Computed values

DFT-r2SCAN gives the (110) surface of Ba2Cu2O3 (C2/m) a surface energy of 0.54 J/m^2.
Meep, on r²SCAN gives Zn2Pt2Ba3As4 (P-3m1, #164) a wire-grid extinction ratio (ER) at λ = 365 nm of 21.9 dB and a 365 nm transmittance as a wire-grid polarizer of 68 %.